{"compound": "gas-phase electron-impact dissociative ionization e + SiHFClBr → SiHFCl⁺ + Br + 2e", "method": "r2SCAN-D4//ωB97X-D3(BJ)", "remark": "not checked against measurements", "reaction threshold energy from thermochemistry at 0 K [eV]": 12.21}
{"compound": "clean tungsten (110) surface", "system": "reaction HfCp(NMe2)3 → C11H22HfN3* + H* (by C-H scission; HfCp(NMe2)3 = (cyclopentadienyl)tris(dimethylamido)hafnium) at a full inhibitor layer of diethyl sulfide (bound by Et2S → C2H5S* + C2H5*; 2.7 per nm²), less one molecule per cell,, 1.48 nm² of surface per supercell", "method": "rev-vdW-DF2//r2SCAN+rVV10", "remark": "not checked against measurements; an unconfirmed saddle; the inhibitors move aside, over an unknown barrier", "ETS − E(separated reactants) [eV]": -0.61, "activation barrier from the adsorbed state [eV]": 0.31, "shift of the transition-state energy by the inhibitor, inhibited less uninhibited surface, each at its best site [eV]": 2.05}
{"compound": "W native oxide (a-WO3 model, OH coverage 4.1 nm⁻²) versus a-SiO2 (OH coverage 4.1 nm⁻²)", "system": "initial uptake of tricarbonyl(trimethylenemethane)ruthenium after the inhibitor trimethoxy(propyl)silane (100 Pa; a full layer wherever it stays), precursor gas at 10 Pa", "method": "transition-state theory on HSE06-D3(BJ)//r2SCAN+rVV10 (no better than guessing on published processes)", "remark": "r2SCAN+rVV10 missed its lab check on sticking probabilities; first steps on ideal surfaces, not a film's selectivity; one patch of a glass that a learned potential made; the reference surface relaxed to a lower form; the slab has a lower form; this approach missed its lab check on selectivity; uptake on oxidised W is rough", "log10 of the uptake rate on oxidised W over that on SiO2 at 150 °C": -6.4}
{"compound": "amorphous indium gallium zinc oxide with an atomic ratio of In:Ga:Zn = 2:2:1", "system": "O atom (of a hydroxyl; neighbours Ga at 1.86 Å (which has 4 O), Ga at 1.92 Å (6 O); H at 0.996 Å; 1.0 Å from the defect) at interstitial H (charge +1; as a hydroxyl; nearest metals Ga at 2.3 Å, Ga at 2.4 Å, Ga at 2.6 Å, Zn at 2.7 Å and In at 2.7 Å), broadening = 1 eV, energy calibrated to expt. ZnO peak", "method": "r2SCAN with half a core hole", "remark": "not checked against measurements; a learned potential made the glass", "O K-edge XANES peak height (absolute cross section, peak 1 of 2) [Mb]": 0.98, "maximum cross-section σ_max of O K-edge absorption peak 2 of 2 [Mb]": 1.55}
{"compound": "SiCl4 on the fully C–H terminated 4H-SiC(000-1) surface", "system": "intact molecule, surface coverage 1.02 nm^-2", "method": "RPA+rSE@PBEsol//r2SCAN+rVV10", "remark": "not checked against measurements", "adsorption energy, defined as E(adsorbate/surface) − E(surface) − E(free adsorbate) [eV]": -0.32}
{"compound": "appearance of H⁺ from gaseous HCOOH under electron impact (co-products: O2CH + 2 e⁻)", "system": "parent molecule: formic acid", "method": "B2GP-PLYP-D3(BJ)//ωB97X-D3(BJ)", "remark": "this method's mean absolute error is over its lab check's limit", "reaction threshold energy from thermochemistry at 0 K [eV]": 18.36}
{"compound": "a single H adatom on Rh(111)", "method": "RPBE", "remark": "the same calculation in r2SCAN+rVV10 missed its lab check on barriers", "hopping diffusion barrier E_hop along the lowest-barrier direction [eV]": 0.103}
{"compound": "amorphous InGaZnO4 (cooled at 3 K/ps)", "system": "O atom (bonded to 2 In, 1 Ga and 1 Zn; 3.94 Å from the defect) at an O vacancy holding one H (charge +1; as H on metal; the missing O was bonded to 2 Ga and 1 Zn; nearest metals Ga at 1.8 Å, Ga at 2.0 Å, Zn at 2.7 Å, Zn at 2.9 Å and Zn at 3.2 Å)", "method": "r2SCAN meta-GGA", "remark": "not checked against measurements; a learned potential made the glass; without the cell's charged background, about 0.2 eV higher per unit of positive charge; with the core hole its sign may differ", "initial-state O 1s binding energy relative to the average for oxygen in the defect-free film [eV]": 0.07, "initial-state O 1s core-level shift (CLS) from the same atom's binding energy in the pristine structure [eV]": -0.29}
{"compound": "reaction 21/4 RhSi(s) + RhF6(g) → 5/4 Rh5Si3(s) + 3/2 SiF4(g)", "method": "RPBE//rev-vdW-DF2", "remark": "this method missed its lab check, putting depositions too far uphill", "reaction energy (electronic) [eV]": -13.30, "Gibbs reaction energy at 200 °C, all gases at 1 bar each [eV]": -13.74, "Gibbs reaction energy at 300 °C, all gases at 1 bar each [eV]": -13.84, "Gibbs reaction energy at 400 °C, all gases at 1 bar each [eV]": -13.93}
{"compound": "gas-phase reaction MoO2I2 + SiH4 → MoO2HI + SiH3I", "method": "transition-state theory on PBE0-D3(BJ)", "remark": "not checked against measurements", "log10 of the rate per molecule in s⁻¹ at a co-reactant partial pressure of 100 Pa and 200 °C": -8.2, "log10 of the rate per molecule in s⁻¹ at a co-reactant partial pressure of 100 Pa and 300 °C": -6.3, "log10 of the rate per molecule in s⁻¹ at a co-reactant partial pressure of 100 Pa and 400 °C": -4.9}
{"compound": "reaction Mo((CH3)3CNH)((CH3)3CN)(NH3)* → Mo((CH3)3CNH)((CH3)3CN)(NH2)* + H* on Mo/N-terminated β-Mo2N(001)", "method": "RPBE//rev-vdW-DF2", "remark": "the program warned about an electronic state; the barrier may be too low, as DFT didn't follow the whole path", "activation barrier relative to the adsorbed reactant [eV]": 0.84}
{"compound": "surface decomposition of SiHI* to SiI* + H* on the Si termination of NbSi2(10-12)", "method": "r2SCAN+rVV10//rev-vdW-DF2", "remark": "not checked against measurements; a pose with a barely broken bond is lower", "reaction energy with each species adsorbed separately [eV]": -0.53}
{"compound": "tetragonal HfO2 (P42/nmc) with cation sites 12.5% occupied by W and 6.25% vacant as charge compensation", "system": "cell and ions relaxed to zero stress, single Hf26W4O64 SQS cell", "method": "HSE06 hybrid DFT", "remark": "not checked against measurements; the tetragonal cell is distorted, and is tetragonal only on average", "mean optical dielectric constant": 4.51}
{"compound": "Be/O co-substituted wurtzite Al0.67Sc0.33N (2.08% of cation sites Be, 2.08% of anion sites O)", "system": "cell and ions relaxed to zero stress, single Al31Sc16BeN47O SQS cell", "method": "r2SCAN+rVV10", "density [g/cm³]": 3.376, "effective polar phonon frequency normal to the c axis [cm⁻¹]": 612, "effective polar phonon frequency parallel to c [cm⁻¹]": 487}
{"compound": "cubic BAs", "space_group": "F-43m, cubic", "system": "interstitial Cu (Cu_i), in the q = +1 charge state", "method": "HSE06 (partly with r2SCAN force constants) + T-matrix", "remark": "not checked against measurements", "ν_res for phonon scattering [THz]": 3.4}
{"compound": "amorphous indium gallium zinc oxide with an atomic ratio of In:Ga:Zn = 1:3:6", "system": "Ga atom (with a share of the trapped electrons; neighbours O at 1.97, 1.97 and 1.98 Å; H at 1.88 Å; nearest metal Zn at 2.37 Å; 1.82 Å from the defect) at an O vacancy holding one H (charge -1; as H on metal; the missing O was bonded to 2 Ga and 1 Zn; nearest metals Ga at 1.8 Å, Zn at 2.0 Å, Ga at 2.4 Å, Zn at 2.5 Å and Zn at 3.1 Å)", "method": "LAK ΔSCF on r2SCAN geometries", "remark": "not checked against measurements; a learned potential made the glass; it may ionize in a larger cell; metals trap two of the electrons, and in HSE06 such forms are almost never as stable as charge +1; without the cell's charged background, about 0.2 eV higher per unit of positive charge", "Ga 2p core-level shift (CLS) from the mean Ga binding energy in the pristine film [eV]": -0.80}